Calculated properties

r2SCAN+U gives NiHf2O5 (space group P-1) a volume of 11.7 A^3/atom.
r2SCAN+U predicts that lithium iron oxide (Li$_{3}$FeO$_{4}$) (space group P2/c, monoclinic) has a volume of 8.2 A^3/atom.
DFT-r2SCAN gives a (221) slab of manganese carbide (Mn$_{2}$C) (space group Pbcn, orthorhombic) a γ$_{surf}$ of 2.01 J m-2.
r2SCAN+rVV10 gives Hf$_{2}$CO$_{2}$ (space group P2$_{1}$/m, monoclinic) a mass density of 11.92 g/cm³, a ΔE vs. competing phases of 97 meV atom⁻¹, a cohesive energy of the solid of 8.03 eV atom⁻¹ and an electronic DOS g(E$_{F}$) of 0.04 per eV per atom.
DFT-r2SCAN gives a (011) slab of lithium superoxide (space group Cccm, orthorhombic) (remark: perhaps lowered by a distortion) a γ$_{surf}$ of 0.39 J m-2.
DFT-r2SCAN predicts that calcium zinc oxide (CaZn$_{2}$O$_{3}$) (space group Pmn2$_{1}$, orthorhombic) has a volume of 12.7 A^3/atom.
DFT-r2SCAN gives lithium silver vanadium oxide (LiAg$_{2}$VO$_{4}$) (space group I-42m, tetragonal) a net spin moment of 0.00 μ_B/atom.
DFT-r2SCAN predicts that niobium ruthenium boride (Nb$_{5}$Ru$_{4}$B) (space group Cmcm, orthorhombic) has a mass density of 9.79 g/cm³, a ΔE vs. competing phases of 82 meV atom⁻¹, a cohesive energy of the solid of 6.69 eV atom⁻¹ and an electronic DOS g(E$_{F}$) of 0.90 per eV per atom.
DFT-r2SCAN gives CaPtOF$_{2}$ (space group P-3m1, trigonal) a volume of 14.3 A^3/atom.
r2SCAN+rVV10 predicts that Sn3Sb4 (space group P-43m) has a calculated band gap E$_{g}$ of 0.13 eV.
DFT-r2SCAN predicts that vanadium ruthenium silicide (V$_{2}$RuSi$_{6}$) (space group C2, monoclinic) has a net spin moment of 0.00 μ_B/atom.
r2SCAN+rVV10 predicts that arsenic monofluoride (space group P2$_{1}$, monoclinic) has a mass density of 3.88 g/cm³, a ΔE vs. competing phases of 177 meV atom⁻¹ and a cohesive energy of the solid of 3.33 eV atom⁻¹.
r2SCAN+U predicts that InTiF4 (space group Pnma) has a calculated direct band gap of 1.88 eV.
r2SCAN+rVV10 predicts that CoGeS$_{4}$ (space group P2, monoclinic) has a net spin moment of 0.00 μ_B/atom.
r2SCAN+U predicts that Ni$_{2}$TiSiO$_{6}$ (space group Pna2$_{1}$, orthorhombic) has a ΔH$_{f}$ of -2.42 eV atom⁻¹.
r2SCAN+U predicts that NaFe$_{4}$In$_{2}$SbO$_{12}$ (space group P2$_{1}$/c, monoclinic) has a net spin moment of 0.00 μ_B/atom.
DFT-r2SCAN gives Cu$_{5}$O$_{4}$F (space group P1, triclinic) a net spin moment of 0.00 μ_B/atom.
DFT-r2SCAN gives Rb$_{2}$BaTe$_{2}$O$_{8}$ (space group P-1, triclinic) a ΔH$_{f}$ of -1.66 eV atom⁻¹.
r2SCAN+rVV10 gives barium neodymium silver telluride (BaNdAgTe$_{3}$) (space group Cmcm, orthorhombic) a mass density of 6.43 g/cm³ and a ΔE vs. competing phases of -46 meV atom⁻¹.
DFT-r2SCAN predicts that barium iridium oxide (BaIrO$_{4}$) (space group Pm, monoclinic) has a ΔH$_{f}$ of -1.53 eV atom⁻¹.
r2SCAN+rVV10 predicts that GdHBr (space group R-3m, rhombohedral) has a ΔH$_{f}$ of -1.41 eV atom⁻¹.
DFT-PBEsol predicts that the (103) surface of Be2Sb2O7 (space group P-1) has a γ$_{surf}$ of 1.05 J m-2.
r2SCANh predicts that strontium lanthanum rhenium oxide (SrLa$_{2}$Re$_{4}$O$_{12}$) (space group Pm, monoclinic) has a volume of 12.8 A^3/atom.
DFT-r2SCAN predicts that iron aluminum nitride (Fe$_{7}$AlN$_{2}$) (space group Fm-3m, cubic) has a shear elastic modulus of 63 GPa and a modulus of elasticity of 171 GPa.